When the initial uptake of triisobutylaluminium with no inhibitor on bare Cu(111) against SiOCH (modelled by methylated amorphous SiO₂ with 2.8 Si-CH₃ and 1.4 OH per nm²) (precursor at 10 Pa) is calculated with transition-state theory on rev-vdW-DF2//r²SCAN+rVV10 (no better than guessing on published processes) (remark: this method missed its lab check on sticking probabilities; first steps on ideal surfaces, not a film's selectivity; one patch of a glass that a learned potential made; the slab may have a lower form; this approach missed its lab check on selectivity; uptake on Cu(111) may be too high), the log10 of the Cu(111)/SiOCH uptake rate ratio at 150 °C is 0.0 and the log10 of the Cu(111)/SiOCH uptake rate ratio at 250 °C is -0.5.